[DFT-HSE06] delafossite copper gallium oxide, Ag-for-Cu substitution, 14.3% Ag: lattice parameter a = 2.987 Å, lattice constant c = 17.38 Å, mean distance between the dopant and its 2 nearest neighbours = 2.040 Å, relative change in volume per atom = 1.350 %
[SevenNet-0 (machine-learned potential)] HfNb2AlC2 in P63/mmc, neutral Hf vacancy, 48-atom cell, from the pure elements: formation energy E_f = 5.58 eV
[HISS] ordered Mg0.2Hg0.8Te in No. 160, (010)-oriented surface, 4.6 Å film: CBM depth below vacuum = 3.38 eV
[DFT-r2SCAN] Nb4Sc3LuSi4 in No. 107: mean density of states in a window of roughly ±0.4 eV centred on EF = 0.720 states/eV per atom
[DFT-PBEsol] Ni2Ge3O8 in No. 12 (remark: without LO-TO splitting): maximum zone-center phonon frequency (no LO-TO splitting) = 717 cm⁻¹
[HSEsol] cobalt pyrovanadate in No. 12, (010)-oriented surface, 8.5 Å film: ionization potential = 7.21 eV
[r²SCAN+rVV10] cadmium tin phosphide chalcopyrite, As-for-Sn substitution, 1 in 8: theoretical largest eigenvalue gap in the neighborhood of the Fermi level = 0.419 eV, theoretical electronic gap between occupied and empty levels = 0.000 eV; vs lab value: CdSnP2 (chalcopyrite, I-42d): band gap 1.16 eV (300 K, direct, undoped)
[DFT-HSE06] PtPd5GeSi2 in Amm2, (010) surface, 11.2 Å film: mean density of states in a window of roughly ±0.2 eV centred on EF = 0.188 states/eV per atom
[r²SCAN+SOC] InBP2 in No. 156, (11-20)-oriented surface, 3.6 Å film: CBM depth below vacuum = 4.20 eV
[DFT-HSE06] PtGeS in No. 29, (100)-oriented surface, 11.7 Å film: theoretical E_gap = 0.44 eV
[LDA (VWN)] LaYGa2 in I4/mmm: mean density of states in a window of roughly ±0.4 eV centred on EF = 0.601 states/eV per atom
[DFT-PBEsol] LaRhNP in P4/nmm, (100) surface, 7.8 Å film: workfunction = 3.14 eV
[DFT-PBEsol] TiNbNi2Zn2 in P-3m1, (11-20) surface, 8.5 Å film: mean density of states in a window of roughly ±0.2 eV centred on EF = 0.968 states/eV per atom
[DFT-PBEsol] Rb3K2CuAsP in R3m (remark: doubtful): orientationally averaged effective hole mass (harmonic average) = 1.386 m0
[r²SCAN+rVV10] tolovkite (IrSbS), (001)-oriented surface, 6.0 Å film: surface energy = 1.41 J/m2
[rVV10] TeS in P212121: theoretical largest eigenvalue gap in the neighborhood of the Fermi level = 0.624 eV, theoretical electronic gap between occupied and empty levels = 0.624 eV
[DFT-PBEsol] CrCsSe2 in No. 166, P-for-Se substitution, 1 in 14: ΔE_sub = 1.53 eV
[r²SCAN+D3(BJ)-ATM] VAgK2Se4 in No. 70, (100)-oriented surface, 7.3 Å film (remark: doubtful: it includes the strain energy of another functional's geometry): surface energy = 0.83 J/m2
[DFT-HSE06] CaRbSb in No. 129, (100)-oriented surface, 8.0 Å film: ionization potential = 3.80 eV
[PET-MAD-S 1.6 (machine-learned potential)] Al5Ru in No. 140, neutral Al vacancy (2-fold site), 24-atom cell, Ru-rich: formation energy E_f = 2.27 eV
[r²SCAN+SOC] Ag2AuSiSe4 in No. 121, (100)-oriented surface, 14.4 Å film: mean density of states in a window of roughly ±0.2 eV centred on EF = 0.493 states/eV per atom
[DFT-HSE06] Ga5NPAs3 in Cm, (010) surface, 5.7 Å film: theoretical E_gap = 1.34 eV
[optB86b-vdW] FeB-type HfSi in Pnma, (001) surface, 10.4 Å film: theoretical E_gap = 0.00 eV
[DFT-HSE06] ordered In0.375Ga0.25Al0.375As in No. 16, neutral As vacancy (next to 2 Al, 1 Ga and 1 In), 32-atom cell, from the pure elements (remark: doubtful: it includes the strain energy of another functional's geometry): formation energy E_f = 3.57 eV